PBEsol predicts that the (110) surface of ordered Hf0.8Zr0.2Fe (space group P4/mmm) (8.8 Å film) has a surface energy per unit area of 2.4 J/m2. HSE06 gives the (11-20) surface of BaIrIn2 (space group R3m) (4.7 Å film) (remark: doubtful: it includes the strain energy of another functional's geometry) a surface energy per unit area of 0.7 J/m2. BLYP predicts that the (100) surface of Sr6MgAg (space group I4/mmm) (11.4 Å film) (remark: doubtful: it includes the strain energy of another functional's geometry) has a surface energy per unit area of 0.4 J/m2. r2SCAN+SOC gives the (110) surface of BaSr2Ca3 (space group P4/mmm) (6.5 Å film) (remark: doubtful: the cells may differ in a second way, such as a distortion that only some of them made, so their differences needn't come from the stated change) a surface energy per unit area of 0.4 J/m2. HSE06 predicts that the (100) surface of CaAuBi2 (space group I4/mmm) (9.4 Å film) (remark: doubtful: it includes the strain energy of another functional's geometry) has a surface energy per unit area of 0.5 J/m2. WC predicts that the (11-20) surface of Sr2Ca4La (space group P3m1) (5.8 Å film) (remark: doubtful: it includes the strain energy of another functional's geometry) has a surface energy per unit area of 0.7 J/m2. MACE-MPA-0 (machine-learned potential) predicts that the (11-20) surface of CsInVCl6 (space group P312) (13.0 Å film) (remark: not the ground state) has a surface energy per unit area of 0.2 J/m2. PET-MAD-S 1.6 (machine-learned potential) gives the (010) surface of BaCuSn (space group C2/m) (8.7 Å film) a surface energy per unit area of 0.9 J/m2. r2SCAN+rVV10 predicts that the (11-20) surface of CoNi2Cu5 (space group R3m) (3.7 Å film) (remark: doubtful: it includes the strain energy of another functional's geometry) has a surface energy per unit area of 2.4 J/m2. PET-MAD-S 1.6 (machine-learned potential) predicts that the (001) surface of TiTa2Nb6 (space group C2/m) (5.0 Å film) has a surface energy per unit area of 2.8 J/m2. PBEsol predicts that the (001) surface of Ta5Ru6Pt (space group Immm) (19.0 Å film) has a surface energy per unit area of 2.9 J/m2. MACE-MPA-0 (machine-learned potential) gives the (10-11) surface of Y2N (space group R-3m) (8.9 Å film) a surface energy per unit area of 1.1 J/m2. r2SCAN+SOC gives the (11-20) surface of Rh3Zn2Sb (space group P-3m1) (6.5 Å film) (remark: doubtful: it includes the strain energy of another functional's geometry) a surface energy per unit area of 1.3 J/m2. optB88-vdW predicts that the (100) surface of HfIr2In (space group I4/mmm) (4.3 Å film) (remark: doubtful: it includes the strain energy of another functional's geometry) has a surface energy per unit area of 1.9 J/m2. r2SCAN+rVV10 gives the (001) surface of C54 TiGe2 (8.7 Å film) (remark: doubtful: it includes the strain energy of another functional's geometry) a surface energy per unit area of 1.9 J/m2. PBEsol predicts that the (100) surface of Ta4W3Mo4 (space group C2/m) (14.3 Å film) has a surface energy per unit area of 3.4 J/m2. PBEsol+D3(BJ) gives the (11-20) surface of LiBaP (space group P63/mmc) (11.2 Å film) (remark: doubtful: it includes the strain energy of another functional's geometry) a surface energy per unit area of 1.1 J/m2. r²SCAN predicts that the (110) surface of Ba3MgAg2 (space group P4/mmm) (11.4 Å film) has a surface energy per unit area of 0.4 J/m2. HSE06 predicts that the (101) surface of PdAg4Zn5 (space group P4/mmm) (9.1 Å film) (remark: doubtful: it includes the strain energy of another functional's geometry) has a surface energy per unit area of 1.1 J/m2. HISS predicts that the (100) surface of Ag2S (space group P212121) (8.8 Å film) (remark: doubtful: it includes the strain energy of another functional's geometry) has a surface energy per unit area of 0.0 J/m2. r2SCAN+SOC predicts that the (001) surface of LaVO4 (space group I41/a) (11.9 Å film) (remark: doubtful: it includes the strain energy of another functional's geometry) has a surface energy per unit area of 0.7 J/m2. r²SCAN predicts that the (101) surface of TaCo8 (space group I4/mmm) (9.6 Å film) has a surface energy per unit area of 2.6 J/m2. LDA predicts that the (11-20) surface of Au3Zn (space group P-6m2) (5.8 Å film) (remark: doubtful: it includes the strain energy of another functional's geometry) has a surface energy per unit area of 1.7 J/m2. r²SCAN gives the (101) surface of VWPd4 (space group P4/mmm) (10.6 Å film) (remark: doubtful) a surface energy per unit area of 2.1 J/m2. LDA predicts that the (11-20) surface of TiMo2 (space group P-3m1) (8.8 Å film) (remark: doubtful: it includes the strain energy of another functional's geometry) has a surface energy per unit area of 2.9 J/m2. PET-OMAD-S (machine-learned potential) predicts that the (110) surface of ordered Cs0.2Rb0.8Br (space group I4/mmm) (13.9 Å film) has a surface energy per unit area of 0.1 J/m2. r2SCAN+rVV10 predicts that the (11-20) surface of AuCrTe2 (space group R-3m) (5.9 Å film) (remark: doubtful: it includes the strain energy of another functional's geometry) has a surface energy per unit area of 0.6 J/m2. r²SCAN predicts that the (11-20) surface of AgAuPdSn (space group P3m1) (7.7 Å film) has a surface energy per unit area of 0.7 J/m2. PBEsol gives the (010) surface of Ta2VO6 (space group C2/m) (5.6 Å film) a surface energy per unit area of 1.1 J/m2. HSE03 predicts that the (010) surface of Hf2S3 (space group C2/m) (10.6 Å film) (remark: doubtful: it includes the strain energy of another functional's geometry) has a surface energy per unit area of 0.7 J/m2. r2SCAN+SOC predicts that the (100) surface of TiMo2Ga2 (space group P4/mbm) (6.7 Å film) (remark: doubtful: it includes the strain energy of another functional's geometry) has a surface energy per unit area of 2.7 J/m2. PBEsol predicts that the (10-10) surface of MnAl5 (space group P-62m) (16.2 Å film) has a surface energy per unit area of 1.4 J/m2.